Q: What does DFT-r2SCAN give for monoclinic OsSbO$_{4}$ (P2$_{1}$/m)?
A: The E$_{f}$ is -1.17 eV per atom.

Q: What does r2SCAN+rVV10 give for tetragonal Mg$_{5}$N$_{2}$Te$_{2}$ (P4/mmm)?
A: The E$_{f}$ is -0.89 eV per atom.

Q: What does DFT-r2SCAN give for tetragonal Li$_{3}$CoPt$_{4}$ (I4/mmm)?
A: The E$_{f}$ is -0.46 eV per atom.

Task: estimate the DFT-r2SCAN result for monoclinic Ca$_{3}$NbO$_{5}$ (P2$_{1}$/c) (spin polarization neglected).
Answer: E$_{f}$ -3.10 eV per atom

Q: What does DFT-r2SCAN give for hexagonal FeGa$_{2}$Al (P6$_{3}$/mmc)?
A: The E$_{f}$ is 0.01 eV per atom.

Task: estimate the r2SCAN+U result for cubic RbMnF$_{3}$.
Answer: E$_{f}$ -3.04 eV per atom

Task: estimate the DFT-r2SCAN result for Co2Pd2Zn9 (I-43m).
Answer: E$_{f}$ -0.15 eV per atom

Task: estimate the r2SCAN+rVV10 result for monoclinic KNa$_{2}$AcBi$_{2}$Se$_{6}$ (C2/m).
Answer: E$_{f}$ -1.25 eV per atom